First-principles data

## Ba4InSb4 in P42/nmc, No. 137
r²SCAN+rVV10 results
formation enthalpy: -1.09 eV per atom

## SrSO3 in Pnma, No. 62
r²SCAN results
unsigned quadrupole coupling constant (QCC) of S: 34.2 MHz
highest S NQR frequency: 17.1 MHz

## Tl5AuBr8 in I-4, No. 82
r²SCAN+rVV10 results
Tl 6s orbital occupancy per atom: 1.9
Tl 6s-band center vs. VBM (occupied states): -3.76 eV
Tl 6p orbital occupancy per atom: 0.9
Au 5d orbital occupancy per atom: 9.2
Au 5d-band center vs. VBM (occupied states): -4.83 eV
Br 4p orbital occupancy per atom: 5.3

## Cs4ICl3 in Cmmm, No. 65
r²SCAN+rVV10 shifted to the HSE06 gap results
static refractive index n(0): 1.62
high-frequency dielectric constant ε_∞: 2.62
index of refraction at 589 nm: 1.64
zero-frequency electronic birefringence Δn(0): 0.003
optical birefringence at 589 nm: 0.003
constringence: 38

## LiRhCd2 in Fm-3m, No. 225
r²SCAN results
cell volume per atom: 16.5 Å^3/atom

## BaMg4Ge2Si in P4/mmm
r²SCAN results
elastic tensor component C11: 117 GPa
elastic tensor component C12: 19.6 GPa
elastic tensor component C13: 25.6 GPa
elastic tensor component C33: 100 GPa
elastic tensor component C44: 47.9 GPa
elastic tensor component C66: 43.4 GPa

## TiW in P21/m, No. 11
r²SCAN results
elastic tensor component C44: 53.5 GPa
elastic tensor component C55: 30.8 GPa
elastic tensor component C66: 74.3 GPa
elastic tensor component C15: -1.9 GPa
elastic tensor component C25: -0.8 GPa
elastic tensor component C35: -1.9 GPa

## Ba3In2NpO9 in P-3m1, No. 164
r²SCAN+U results
calculated energy band gap: 2.23 eV

## AgGa4Al7 in P-3m1, No. 164
r²SCAN results
colour parameter L*: 96
CIELAB a*: 0.00
colour coordinate b*: 0.00
C*_ab: 0.00

## Ca2La2PdPt2 in C2/m, No. 12
r²SCAN results
colour parameter L*: 71
CIELAB a*: 2
colour coordinate b*: 7
C*_ab: 8

## AgH4F5 in I41/a, No. 88
r²SCAN shifted to the HSE06 gap results
static refractive index n(0): 1.39
high-frequency dielectric constant ε_∞: 1.93
index of refraction at 589 nm: 1.39
zero-frequency electronic birefringence Δn(0): 0.005
optical birefringence at 589 nm: 0.005
constringence: 93

## trigonal YOF
r²SCAN+SOC results
spin splitting of the valence band: 0.00 meV
valence-band spin-splitting coefficient α: 0.00 eV Å
conduction-band spin splitting Δ_c: 0.00 meV
conduction-band spin-splitting constant α: 0.00 eV Å

## InH3Br6 in R-3
r²SCAN+rVV10 results
E above hull: 54 meV per atom
atomization energy per atom: 2.36 eV per atom
density: 3.86 g/cm3

## FrMoF6 in Immm
r²SCAN+U shifted to the HSE06 gap results
static refractive index n(0): 1.39
high-frequency dielectric constant ε_∞: 1.94
index of refraction at 589 nm: 1.41
zero-frequency electronic birefringence Δn(0): 0.009
optical birefringence at 589 nm: 0.008
energy at which direct absorption first reaches 1 per micrometre: 5.68 eV

## RbCe(SO4)2·H2O in P21/c, No. 14
r²SCAN+U results
width of the fully spin-polarized energy window below the VBM: 2.25 eV
energy of the other spin channel's band edge above the conduction band minimum: 0.89 eV

## BaAgBi in P-6m2, No. 187
r²SCAN+rVV10 results
EFG tensor eigenvalue V_zz for Ba: -3.20 ×10²¹ V/m²
EFG asymmetry parameter η at the Ba site: 0.00
unsigned quadrupole coupling constant (QCC) of Ba: 18.3 MHz
highest Ba NQR frequency: 9.13 MHz
EFG tensor eigenvalue V_zz for Ag: 16.8 ×10²¹ V/m²
EFG asymmetry parameter η at the Ag site: 0.00

## PrRu2P2 in I4/mmm, No. 139
r²SCAN results
remark: metallic, and in good metals electrons carry most of the heat
bulk-to-shear modulus ratio: 1.69
longitudinal speed of sound: 5.29 km s⁻¹
transverse acoustic velocity: 3.04 km s⁻¹
Debye sound velocity v_D: 3.38 km s⁻¹
Debye temperature θ_D: 389 K
amorphous limit of the lattice thermal conductivity: 0.95 W/m-K

## CaWON2 in P1
r²SCAN results
m_h* (25° from a*): 0.64 mₑ
effective mass of holes at 25° to the ac-plane normal: 0.86 mₑ
effective mass of holes in the [111] direction: 16 mₑ

## SrCaAg in Pnma
r²SCAN results
product of resistivity and electron mean free path along the least favourable axis: 27.2 ×10⁻¹⁶ Ω m²

## CsRb2AgF4 in Cmcm, No. 63
r²SCAN results
E above hull: 44 meV per atom
atomization energy per atom: 3.48 eV per atom
density: 4.48 g/cm3

## MgFeRhO4 in P4122, No. 91
r²SCAN+U results
electron DOS effective mass: 18 mₑ
conduction-band effective DOS at 300 K: 1.9e+21 cm⁻³
energy of the next same-spin conduction band above the lowest conduction band: 0.00 eV
effective mass of holes: 3.6 mₑ
effective hole mass for density of states calculations: 3.4 mₑ
effective DOS N_v (T = 300 K): 1.5e+20 cm⁻³

## Ce6CdSi2S14 in P3, No. 143
r²SCAN results
E above hull: 0.0 meV per atom
atomization energy per atom: 5.18 eV per atom
density: 4.56 g/cm3

## BaGa2(P2O7)2 in P-1, No. 2
r²SCAN results
elastic tensor component C11: 151 GPa
elastic tensor component C12: 48.2 GPa
elastic tensor component C13: 25.1 GPa
elastic tensor component C22: 164 GPa
elastic tensor component C23: 22.8 GPa
elastic tensor component C33: 107 GPa

## CuAl2(P2O7)2 in P21/c, No. 14
r²SCAN results
formation enthalpy: -2.50 eV per atom